First-principles data

Compound  Symmetry  Functional  Real permittivity ε′ at 633 nm  ε″(633 nm)
Y5AgTe4  I4/m  r2SCAN+rVV10  -0.50  8.4
ScAg2Bi  P4/mmm  r2SCAN  -3.1  21
Mg3Pd12Al  P4/mmm  r2SCAN  -5.4  19